Task: estimate the r²SCAN+rVV10 with HSE06 band edges result for Pbam PbZrO3(100) on Fd-3m Ge(100), fit 3.
Answer: VBO (PbZrO₃ relative to Ge) -2.11 eV and CBO (PbZrO₃ relative to Ge) 0.754 eV

Task: estimate the r²SCAN+rVV10 with HSE06 band edges result for AlGaAs₂(001) [zincblende (100)]/NiO(100).
Answer: VBO (AlGaAs₂ relative to NiO) 1.57 eV and CBO (AlGaAs₂ relative to NiO) -1.31 eV

Q: What does r²SCAN+rVV10 with HSE06 band edges give for SnF₃(110)/TbNiSb(110), fit 2 (remark: 4f levels left out)?
A: The VBO (SnF₃ relative to TbNiSb) is -2.25 eV and the CBO (SnF₃ relative to TbNiSb) is 1.27 eV.

Q: What does r²SCAN+rVV10 with HSE06 band edges give for Fm-3m PrN(100) on Fm-3m MgS(100) (remark: 4f levels left out)?
A: The VBO (PrN relative to MgS) is 0.721 eV and the CBO (PrN relative to MgS) is -2.70 eV.

Task: estimate the r²SCAN+rVV10 with HSE06 band edges result for BaMoO₄(001)/GaAs(110), fit 2.
Answer: VBO (BaMoO₄ relative to GaAs) -4.03 eV and CBO (BaMoO₄ relative to GaAs) 0.186 eV

Task: estimate the r²SCAN+rVV10 with HSE06 band edges result for TlSe(110)/HfSiO₄(100).
Answer: VBO (TlSe relative to HfSiO₄) 4.60 eV and CBO (TlSe relative to HfSiO₄) -2.17 eV

Task: estimate the r²SCAN+rVV10 with HSE06 band edges result for SrZn₂As₂(0001)/GaAs(111)B, fit 2.
Answer: VBO (SrZn₂As₂ relative to GaAs) 0.658 eV and CBO (SrZn₂As₂ relative to GaAs) 0.440 eV

Q: What does r²SCAN+rVV10 with HSE06 band edges give for cubic ZnS(110)/NaCl(100)?
A: The VBO (ZnS relative to NaCl) is 1.60 eV and the CBO (ZnS relative to NaCl) is -1.68 eV.